Simulation summary

crystal & space group & functional & remark & result & lab value \\
\hline
La3CuGeSe7 & P63 & HSE06 hybrid DFT & - & calculated minimum direct band gap 2.29 eV; calculated density 5.93 g/cm^3; decomposition energy ΔE$_d$ (compound minus competing phases) -50 meV per atom & band gap = 2.0 eV (hexagonal, approximate value) \\
KNd$_2$NbO$_6$ & C2/m, monoclinic & r2SCAN meta-GGA & 4f levels left out & calculated minimum direct band gap 4.21 eV & - \\